Relaxed structures from a DFT study of randomly placed I atoms on Ir sites in Ir (Fm-3m); 2.9 per 100 lattice sites

They can include metastable forms, forms that only their symmetry keeps from distorting, and reference structures, such as a clean host or a free molecule. Many lattices were held, and may come from another functional. Learned potentials proposed many of the starting structures, and made any amorphous part.

A periodic cell (6 I and 202 Ir atoms), relaxed in PBEsol with the lattice free:
208
Lattice="3.8625 -9.6403 9.6345 3.8579 -7.7142 -11.5613 13.4849 5.7732 0.0024" pbc="T T T"
Ir 5.715 -7.658 -9.599
Ir 11.607 -5.767 -9.633
Ir 9.649 -3.834 -9.616
Ir 13.445 -3.802 -9.626
Ir 17.365 -3.82 -9.602
Ir 15.41 -1.933 -9.628
Ir 7.697 -5.727 -9.543
Ir 5.748 -9.629 -7.652
Ir 3.84 -7.698 -7.687
Ir 7.717 -7.668 -7.657
Ir 11.585 -7.721 -7.668
Ir 5.801 -5.77 -7.713
Ir 9.654 -5.779 -7.69
Ir 11.565 -3.853 -7.697
Ir 7.722 -3.833 -7.693
Ir 15.41 -3.834 -7.667
Ir 13.485 -1.923 -7.706
Ir 15.41 0.001 -7.694
Ir 9.683 -9.635 -7.647
Ir 13.442 -5.795 -7.645
Ir 17.39 -5.816 -7.647
Ir 9.646 -11.573 -5.769
Ir 7.716 -9.636 -5.782
Ir 11.588 -9.646 -5.754
Ir 5.791 -7.718 -5.771
Ir 9.64 -7.714 -5.762
Ir 13.492 -7.722 -5.762
Ir 17.349 -7.728 -5.761
Ir 3.91 -5.788 -5.839
Ir 7.716 -5.774 -5.758
Ir 15.418 -5.8 -5.773
Ir 5.794 -3.854 -5.795
Ir 9.647 -3.863 -5.781
Ir 13.48 -3.873 -5.771
Ir 7.737 -1.951 -5.828
Ir 15.414 -1.957 -5.795
Ir 11.559 -1.936 -5.786
Ir 13.437 0.001 -5.824
Ir 5.802 -11.577 -5.744
Ir 11.547 -5.791 -5.748
Ir 17.334 -3.877 -5.745
Ir 9.64 -13.48 -3.856
Ir 7.715 -11.564 -3.851
Ir 15.427 -11.568 -3.851
Ir 7.717 -7.724 -3.851
Ir 5.789 -5.798 -3.862
Ir 9.645 -5.796 -3.852
Ir 3.907 -3.877 -3.922
Ir 7.718 -3.877 -3.862
Ir 15.417 -3.866 -3.851
Ir 13.435 -1.998 -3.853
Ir 5.849 -1.912 -3.917
Ir 9.644 -1.948 -3.862
Ir 7.743 -0.052 -3.938
Ir 11.573 -0.018 -3.86
I 15.393 -0.049 -3.856
Ir 13.412 1.964 -3.868
Ir 11.55 -11.544 -3.848
Ir 5.807 -9.666 -3.845
Ir 9.645 -9.646 -3.849
Ir 13.496 -9.644 -3.847
Ir 17.349 -9.639 -3.843
Ir 3.912 -7.762 -3.842
Ir 11.568 -7.722 -3.841
Ir 15.42 -7.72 -3.846
Ir 19.272 -7.722 -3.842
Ir 13.495 -5.801 -3.847
Ir 17.343 -5.8 -3.843
Ir 11.542 -3.891 -3.848
I 3.803 -2.119 -2.003
Ir 7.731 -1.926 -1.96
Ir 5.835 -0.027 -1.974
Ir 13.456 3.857 -1.955
Ir 7.704 -17.322 -1.922
Ir 9.586 -15.363 -1.926
Ir 7.704 -13.463 -1.924
Ir 11.57 -13.48 -1.923
Ir 15.439 -13.414 -1.877
Ir 5.787 -11.567 -1.923
Ir 9.645 -11.567 -1.924
Ir 13.495 -11.558 -1.92
Ir 17.358 -11.549 -1.923
Ir 7.72 -9.646 -1.924
Ir 11.57 -9.642 -1.919
Ir 15.425 -9.637 -1.926
Ir 19.272 -9.634 -1.918
Ir 5.8 -7.731 -1.924
Ir 9.641 -7.725 -1.925
Ir 13.493 -7.718 -1.924
Ir 17.346 -7.715 -1.92
Ir 3.916 -5.821 -1.902
Ir 7.738 -5.829 -1.93
Ir 11.566 -5.807 -1.923
Ir 15.417 -5.797 -1.923
Ir 1.87 -3.889 -1.901
Ir 5.859 -3.916 -1.915
Ir 9.634 -3.879 -1.927
Ir 13.488 -3.888 -1.924
Ir 17.348 -3.88 -1.921
Ir 11.566 -2 -1.939
Ir 15.408 -1.997 -1.882
Ir 9.685 -0.064 -1.937
Ir 13.41 -0.043 -1.884
Ir 11.531 1.924 -1.915
Ir 7.694 -15.384 0.005
Ir 9.639 -13.471 0.007
Ir 7.72 -11.561 0
Ir 11.574 -11.565 0.002
Ir 15.409 -11.52 0.023
Ir 5.788 -9.647 -0.002
Ir 9.649 -9.648 -0.001
Ir 13.496 -9.64 0
Ir 17.36 -9.636 0.001
Ir 3.862 -7.729 0.004
Ir 7.722 -7.733 -0.004
Ir 11.571 -7.725 -0.004
Ir 15.42 -7.715 -0.007
Ir 19.275 -7.713 0.006
Ir 5.814 -5.825 0.02
Ir 9.648 -5.801 -0.003
Ir 13.49 -5.801 0.001
Ir 17.346 -5.797 -0.005
Ir 3.865 -3.979 0.016
Ir 7.75 -3.908 0
Ir 11.555 -3.883 0.002
Ir 15.414 -3.895 0.016
Ir 5.951 -1.976 0.003
Ir 9.632 -1.964 -0.002
Ir 13.479 -1.973 0.003
Ir 1.764 -1.929 0.006
Ir 11.534 -0.074 -0.017
Ir 15.404 -0.054 -0.009
I 3.876 0.251 -0.03
Ir 9.638 1.922 0.003
Ir 13.466 1.88 -0.024
Ir 11.562 3.912 -0.046
Ir 7.722 -0.046 0.051
Ir 5.814 1.996 0.06
Ir 7.717 -13.486 1.921
Ir 9.646 -11.564 1.923
Ir 13.504 -11.566 1.933
Ir 5.786 -11.538 1.899
Ir 7.721 -9.643 1.916
Ir 11.572 -9.636 1.921
Ir 15.403 -9.638 1.902
Ir 5.785 -7.726 1.926
Ir 9.652 -7.719 1.919
Ir 13.491 -7.714 1.919
Ir 17.342 -7.714 1.916
Ir 7.737 -5.825 1.923
Ir 11.569 -5.797 1.92
Ir 15.416 -5.792 1.918
Ir 1.852 -3.912 1.918
Ir 5.851 -3.919 1.924
Ir 9.647 -3.872 1.929
Ir 13.484 -3.875 1.927
Ir 17.341 -3.867 1.922
Ir 15.429 -1.975 1.929
Ir 11.559 -1.942 1.932
Ir 9.598 -0.064 1.936
Ir 13.51 -0.098 1.926
Ir 3.849 -5.817 1.952
I 3.862 -2.094 1.996
Ir 7.709 -1.982 1.978
Ir 5.882 0.021 1.981
I 11.57 1.941 2.009
Ir 5.785 -13.443 3.788
Ir 7.722 -11.556 3.845
Ir 5.783 -9.64 3.838
Ir 9.647 -9.638 3.828
Ir 13.511 -9.64 3.838
Ir 7.698 -7.702 3.811
Ir 15.426 -7.714 3.821
Ir 9.644 -5.781 3.837
Ir 13.492 -5.787 3.841
Ir 17.324 -5.792 3.825
Ir 11.566 -3.842 3.835
Ir 3.857 -7.714 3.85
Ir 11.575 -7.713 3.853
Ir 5.786 -5.796 3.858
Ir 3.85 -3.918 3.919
Ir 7.722 -3.872 3.864
Ir 15.413 -3.865 3.851
Ir 9.635 -1.944 3.867
Ir 13.489 -1.944 3.861
Ir 11.558 -0.061 3.913
Ir 15.413 -0.033 3.87
Ir 5.735 -11.563 5.72
Ir 7.711 -9.598 5.725
Ir 9.601 -7.698 5.707
Ir 13.542 -7.72 5.728
Ir 11.571 -5.735 5.728
Ir 17.324 -3.854 5.75
Ir 5.782 -7.706 5.766
Ir 3.862 -5.799 5.795
Ir 7.708 -5.761 5.762
Ir 15.402 -5.758 5.776
Ir 9.641 -3.853 5.779
Ir 13.495 -3.855 5.775
Ir 11.568 -1.954 5.808
Ir 15.412 -1.934 5.784
Ir 7.729 -7.656 7.63
Ir 5.693 -9.603 7.668
Ir 3.838 -7.676 7.705
I 11.571 -7.685 7.658
Ir 9.602 -5.713 7.707
Ir 13.532 -5.734 7.708
Ir 15.434 -3.81 7.69

A periodic cell (6 I and 202 Ir atoms), relaxed in PBEsol with the lattice free:
208
Lattice="3.8468 -7.7097 -11.5677 -11.5676 3.8516 -7.7187 7.7055 11.5584 -3.848" pbc="T T T"
Ir -3.867 1.925 -21.201
Ir -1.969 3.872 -21.198
Ir -0.021 5.783 -21.194
Ir -5.819 -1.909 -19.279
Ir -3.872 0.001 -19.275
Ir -1.97 1.929 -19.255
Ir -3.876 3.846 -19.281
Ir -0.022 3.849 -19.269
Ir -1.95 5.771 -19.285
Ir -0.025 7.7 -19.285
Ir 1.888 5.793 -19.239
Ir -5.806 -3.852 -17.355
Ir -7.726 -1.938 -17.359
Ir -5.799 -0.005 -17.356
Ir -3.87 1.916 -17.359
Ir -1.953 3.845 -17.355
Ir -3.879 5.765 -17.365
Ir -0.027 5.766 -17.369
Ir 3.855 5.777 -17.351
Ir -1.974 7.699 -17.389
Ir 1.906 7.69 -17.352
Ir -0.043 9.622 -17.38
Ir -3.876 -1.923 -17.346
Ir -1.958 -0.006 -17.323
Ir 1.922 0.008 -17.337
Ir -0.025 1.924 -17.344
Ir 3.855 1.93 -17.329
Ir 1.916 3.847 -17.344
Ir 5.777 3.851 -17.337
Ir -7.749 -0.007 -15.464
Ir -3.887 3.863 -15.458
Ir -1.951 5.747 -15.464
Ir 1.914 5.724 -15.471
Ir -0.089 7.673 -15.498
Ir 3.897 7.717 -15.474
Ir 1.866 9.616 -15.524
Ir -3.866 -3.872 -15.438
Ir -0.005 -3.844 -15.403
Ir -5.801 -1.934 -15.439
Ir -1.932 -1.909 -15.41
Ir 1.927 -1.914 -15.409
Ir -3.872 -0.004 -15.421
Ir 0.017 0.005 -15.44
Ir 3.852 0.001 -15.413
Ir -5.804 1.92 -15.449
Ir -1.942 1.929 -15.432
Ir 1.923 1.926 -15.419
Ir 5.773 1.927 -15.412
Ir -0.01 3.836 -15.433
Ir 3.852 3.844 -15.423
Ir 7.707 3.845 -15.41
Ir 11.548 3.851 -15.407
Ir 5.785 5.765 -15.424
Ir -3.876 7.691 -15.448
Ir -1.955 9.628 -15.436
Ir -3.86 -1.974 -13.559
Ir -5.851 0.018 -13.584
Ir -3.872 1.963 -13.552
Ir -1.927 7.629 -13.555
Ir -3.926 9.621 -13.554
Ir -0.029 9.651 -13.55
Ir -1.967 11.632 -13.562
Ir -0.025 -5.78 -13.47
Ir -1.913 -3.857 -13.521
Ir 1.924 -3.846 -13.481
Ir 0.005 -1.925 -13.495
Ir 3.85 -1.903 -13.47
Ir -1.887 -0.003 -13.544
Ir 1.923 0.004 -13.492
Ir 5.779 0 -13.49
Ir -7.717 1.912 -13.518
Ir 0.005 1.929 -13.5
Ir 3.851 1.923 -13.496
Ir 7.696 1.923 -13.484
Ir -1.959 3.819 -13.536
Ir 5.794 3.831 -13.494
Ir 9.625 3.849 -13.488
Ir -5.808 3.851 -13.518
Ir 1.927 3.859 -13.502
Ir -0.054 5.717 -13.521
Ir 3.895 5.732 -13.495
Ir -3.88 5.76 -13.518
Ir 7.698 5.771 -13.492
Ir -5.821 7.69 -13.525
I 1.976 7.711 -13.531
Ir 5.769 7.688 -13.49
I -1.986 9.671 -11.734
Ir 1.915 -5.782 -11.567
Ir 0.017 -3.876 -11.565
Ir 3.85 -3.855 -11.564
Ir -1.869 -1.971 -11.577
Ir 1.922 -1.927 -11.57
Ir 5.773 -1.929 -11.561
Ir -7.718 0.003 -11.606
I -3.888 0.004 -11.567
Ir -0.011 0.003 -11.573
Ir 3.852 -0.007 -11.574
Ir -9.664 1.936 -11.611
Ir 1.93 1.922 -11.573
Ir 5.773 1.922 -11.57
Ir -5.845 1.969 -11.573
Ir -1.865 1.973 -11.592
Ir -3.869 3.838 -11.593
Ir 3.86 3.841 -11.573
Ir 7.698 3.849 -11.563
Ir -7.744 3.872 -11.585
Ir 0.025 3.856 -11.571
Ir -1.943 5.728 -11.63
Ir -5.824 5.773 -11.607
Ir 5.787 5.763 -11.565
Ir 9.615 5.776 -11.574
Ir -3.957 7.665 -11.613
Ir 0.046 7.654 -11.563
Ir 7.7 7.698 -11.566
Ir -5.79 9.633 -11.559
Ir -1.924 13.471 -11.553
Ir 1.952 5.704 -11.521
Ir 3.905 7.68 -11.498
Ir 1.901 9.705 -11.503
Ir -3.914 11.608 -11.549
Ir -0.028 11.563 -11.513
Ir 0.007 -1.957 -9.664
Ir 1.929 -0.005 -9.65
Ir -7.778 1.94 -9.699
Ir 3.872 1.918 -9.671
Ir -3.825 1.974 -9.678
Ir -5.83 3.886 -9.69
Ir -1.92 3.876 -9.652
Ir -3.916 5.74 -9.666
Ir 0.053 5.752 -9.657
Ir 1.927 -3.86 -9.645
Ir -3.802 -1.944 -9.591
Ir 3.846 -1.924 -9.648
Ir -5.841 -0.058 -9.642
Ir -1.853 -0.001 -9.601
Ir 5.766 -0.003 -9.643
Ir 0.005 1.927 -9.629
Ir 1.958 3.813 -9.626
Ir 5.777 3.842 -9.644
Ir -9.652 3.856 -9.63
Ir -7.709 5.793 -9.618
Ir 3.863 5.772 -9.631
Ir 7.699 5.773 -9.64
Ir -5.793 7.701 -9.638
Ir 1.931 7.705 -9.65
Ir 5.801 7.705 -9.614
Ir 9.623 7.698 -9.644
Ir 3.841 9.608 -9.615
Ir -3.957 9.673 -9.598
Ir 0.082 9.665 -9.569
Ir -1.945 11.591 -9.578
Ir -0.056 13.497 -9.574
I -1.964 7.592 -9.474
Ir 1.952 11.556 -9.548
Ir 1.981 1.926 -7.764
Ir -1.892 -1.955 -7.703
Ir 1.924 -1.94 -7.727
Ir -3.804 -0.048 -7.722
Ir 0.028 -0.049 -7.734
Ir 3.854 -0.007 -7.725
Ir -1.979 1.941 -7.744
Ir 5.765 1.919 -7.719
I -5.738 1.96 -7.725
Ir -7.77 3.896 -7.703
Ir -3.817 3.915 -7.684
Ir 0.014 3.885 -7.748
Ir 3.861 3.854 -7.711
Ir -5.806 5.764 -7.711
Ir 1.939 5.778 -7.705
Ir 5.759 5.772 -7.732
Ir -3.923 7.713 -7.658
Ir 3.857 7.698 -7.702
Ir 7.687 7.708 -7.722
Ir 1.953 9.612 -7.652
Ir 5.775 9.63 -7.693
Ir -1.929 9.687 -7.66
Ir -0.004 11.566 -7.686
Ir 3.863 11.557 -7.676
Ir -1.891 5.751 -7.631
Ir 0.061 7.711 -7.643
Ir 0.001 -1.918 -5.78
Ir -1.961 -0.052 -5.774
Ir 1.962 -0.048 -5.798
I 0.007 1.927 -5.788
Ir 3.828 1.924 -5.789
Ir 1.977 3.902 -5.774
Ir -3.876 5.803 -5.768
Ir 0.025 5.767 -5.752
Ir 3.877 5.799 -5.775
Ir 5.769 7.706 -5.772
Ir 3.858 9.631 -5.768
Ir 7.694 9.626 -5.753
Ir 5.78 11.553 -5.758
Ir -3.786 1.919 -5.724
Ir -5.786 3.9 -5.735
Ir -1.96 3.893 -5.74
Ir 1.954 7.706 -5.749
Ir -5.774 1.927 -3.859
Ir -0.009 -0.034 -3.801
Ir -1.948 1.931 -3.771
Ir 1.967 1.931 -3.801
Ir 0.007 3.903 -3.79
Ir 3.852 3.863 -3.844
Ir 1.936 5.789 -3.84
Ir 3.855 7.708 -3.842
Ir 5.763 9.653 -3.842
Ir -0.003 1.929 -1.93
Ir 1.928 3.861 -1.909

A periodic cell (6 I and 202 Ir atoms), relaxed in PBEsol with the lattice free:
208
Lattice="0.0016 11.5598 -7.7112 -0.0012 -7.7053 -11.5648 -15.4232 -0.0022 0" pbc="T T T"
Ir -7.682 1.959 -17.351
Ir -9.689 3.807 -17.353
Ir -5.721 3.814 -17.354
I -1.91 3.832 -17.375
Ir -15.407 1.898 -17.339
Ir -11.594 1.896 -17.346
Ir -3.878 1.858 -17.347
Ir -13.509 3.843 -17.349
Ir -13.547 -1.937 -15.372
Ir -9.597 -1.928 -15.378
Ir -11.57 0.039 -15.37
Ir -7.701 -0.002 -15.419
Ir -3.855 -0.014 -15.419
Ir -0.007 -0.012 -15.418
Ir -13.498 1.925 -15.413
Ir -9.639 1.909 -15.44
Ir -5.777 1.915 -15.421
Ir -1.931 1.872 -15.367
Ir -11.585 3.849 -15.423
Ir -7.704 3.809 -15.386
Ir -3.88 3.848 -15.372
Ir -15.382 3.853 -15.367
Ir -13.53 5.762 -15.436
Ir -5.689 5.781 -15.379
Ir -1.899 5.804 -15.368
Ir -9.717 5.775 -15.343
Ir -13.507 -3.86 -13.497
Ir -9.644 -3.855 -13.502
Ir -5.775 -3.848 -13.51
Ir -1.926 -3.833 -13.527
Ir -11.574 -1.925 -13.507
Ir -7.687 -1.893 -13.497
Ir -3.854 -1.923 -13.496
Ir -0.019 -1.929 -13.473
Ir -13.504 -0.002 -13.497
Ir -9.641 0.004 -13.494
Ir -5.77 0.004 -13.502
Ir -1.926 -0.02 -13.477
Ir -11.58 1.933 -13.479
Ir -7.706 1.902 -13.485
Ir -3.845 1.917 -13.494
Ir -0.003 1.918 -13.491
Ir -13.497 3.839 -13.468
Ir -9.646 3.797 -13.53
Ir -5.78 3.839 -13.469
Ir -1.921 3.844 -13.497
Ir -15.419 5.779 -13.477
Ir -11.653 5.783 -13.507
Ir -7.665 5.759 -13.541
Ir -3.821 5.775 -13.456
Ir -9.659 7.705 -13.472
Ir -5.755 7.651 -13.425
Ir -13.496 -5.78 -11.568
Ir -9.695 -5.796 -11.627
Ir -5.735 -5.786 -11.637
Ir -1.926 -5.723 -11.618
Ir -15.421 -3.86 -11.569
Ir -11.589 -3.854 -11.587
Ir -7.709 -3.801 -11.644
Ir -3.84 -3.846 -11.582
Ir -13.524 -1.929 -11.598
Ir -9.676 -1.919 -11.594
Ir -5.749 -1.912 -11.59
Ir -1.899 -1.922 -11.592
Ir -11.58 0.01 -11.576
Ir -7.708 0.021 -11.585
Ir -3.844 0.013 -11.569
Ir 0 0.01 -11.562
Ir -13.528 1.904 -11.563
Ir -5.751 1.923 -11.583
Ir -1.923 1.927 -11.563
Ir -9.64 1.953 -11.582
Ir -11.627 3.805 -11.57
Ir -7.657 3.802 -11.571
Ir -3.84 3.846 -11.567
Ir -0.004 3.848 -11.562
Ir -13.492 5.783 -11.558
Ir -1.922 5.777 -11.56
Ir -15.42 7.705 -11.559
Ir -3.843 7.701 -11.555
Ir -11.633 7.75 -11.554
I -9.633 5.742 -11.516
Ir -5.785 5.752 -11.536
Ir -7.657 7.744 -11.539
Ir -7.706 -1.936 -9.779
Ir -9.703 -3.85 -9.703
Ir -5.745 -3.826 -9.702
Ir -11.647 -1.911 -9.694
Ir -3.78 -1.91 -9.692
Ir -9.644 0.047 -9.691
Ir -5.769 0.048 -9.679
Ir -11.581 1.904 -9.662
Ir -0.023 5.779 -9.66
Ir -1.927 7.679 -9.652
Ir -7.705 9.621 -9.653
Ir -11.573 9.655 -9.659
Ir -11.571 -5.786 -9.64
I -7.742 -5.787 -9.62
Ir -15.381 -5.738 -9.64
Ir -3.905 -5.746 -9.645
Ir -1.916 -3.864 -9.642
Ir -13.49 -3.834 -9.645
Ir -0.003 -1.93 -9.638
Ir -13.514 -0.005 -9.641
Ir -1.92 -0.003 -9.636
Ir -7.703 1.936 -9.635
Ir -3.844 1.932 -9.639
Ir -0.008 1.925 -9.641
Ir -9.638 3.802 -9.596
Ir -5.764 3.847 -9.631
Ir -13.513 3.856 -9.639
Ir -1.928 3.857 -9.639
Ir -11.615 5.778 -9.568
Ir -7.635 5.771 -9.599
Ir -3.849 5.772 -9.63
Ir -13.513 7.707 -9.632
Ir -5.763 7.704 -9.632
Ir -9.639 7.752 -9.592
Ir -3.851 9.629 -9.644
Ir -0.003 9.635 -9.644
I -9.575 -1.882 -7.774
Ir -9.594 5.777 -7.76
Ir -11.57 7.76 -7.755
Ir -1.931 9.579 -7.769
Ir -7.703 11.52 -7.764
Ir -11.635 -3.892 -7.708
Ir -7.705 -3.921 -7.658
Ir -3.792 -3.882 -7.702
Ir -0.001 -3.843 -7.708
Ir -13.492 -1.922 -7.706
I -5.834 -1.927 -7.708
Ir -1.934 -1.924 -7.705
Ir -11.625 0.037 -7.705
Ir -3.804 0.038 -7.706
Ir -0.004 0.003 -7.714
Ir -7.699 0.117 -7.702
Ir -13.525 1.936 -7.718
Ir -9.667 1.907 -7.687
Ir -5.745 1.935 -7.708
Ir -1.911 1.949 -7.716
Ir -11.576 3.791 -7.747
Ir -7.696 3.84 -7.696
Ir -3.848 3.849 -7.705
Ir -0.014 3.844 -7.714
Ir -13.571 5.77 -7.737
Ir -5.757 5.774 -7.687
Ir -1.929 5.776 -7.707
Ir -7.699 7.708 -7.71
Ir -3.852 7.697 -7.716
Ir -0.009 7.704 -7.712
Ir -13.5 9.633 -7.716
Ir -9.639 9.649 -7.695
Ir -5.779 9.621 -7.717
Ir -11.584 11.554 -7.713
Ir -13.519 -3.845 -5.778
Ir -1.915 -3.832 -5.757
Ir -0.002 -1.92 -5.783
Ir -13.51 0.007 -5.788
Ir -1.918 0.012 -5.786
Ir -11.583 1.94 -5.773
Ir -7.683 1.927 -5.763
Ir -3.844 1.937 -5.773
Ir -0.025 1.911 -5.774
Ir -13.547 3.807 -5.786
Ir -9.593 3.808 -5.778
Ir -5.776 3.853 -5.775
Ir -1.927 3.858 -5.783
Ir -15.417 5.784 -5.791
I -11.56 5.787 -5.784
Ir -7.716 5.776 -5.787
Ir -3.853 5.781 -5.788
Ir -13.518 7.724 -5.782
Ir -5.803 7.687 -5.784
Ir -1.931 7.714 -5.781
Ir -9.588 7.753 -5.782
Ir -11.625 -1.923 -5.741
Ir -3.803 -1.921 -5.738
Ir -9.648 0.053 -5.727
Ir -5.773 0.056 -5.724
Ir -7.709 -1.907 -5.649
Ir -9.672 -1.94 -3.851
Ir -11.579 -0.002 -3.851
Ir -0.004 0.005 -3.855
Ir -13.503 1.924 -3.856
Ir -1.928 1.926 -3.855
Ir -7.704 3.859 -3.851
Ir -3.849 3.868 -3.864
Ir -0.007 3.855 -3.864
Ir -5.777 5.781 -3.862
Ir -1.926 5.777 -3.864
Ir -13.545 -1.906 -3.839
Ir -5.727 -1.912 -3.844
Ir -1.906 -1.926 -3.838
Ir -7.71 0.004 -3.833
Ir -3.845 0.002 -3.848
Ir -9.638 1.943 -3.832
Ir -5.777 1.955 -3.832
Ir -11.577 3.808 -3.813
Ir -3.826 1.937 -1.961
Ir -13.488 0.001 -1.944
Ir -9.642 0 -1.93
Ir -5.798 0.006 -1.947
Ir -1.925 0.004 -1.917
Ir -11.597 1.904 -1.931
Ir -7.713 1.93 -1.916
Ir -0.001 1.932 -1.938
Ir -15.38 0.003 -0.05
Ir -3.886 0 -0.061
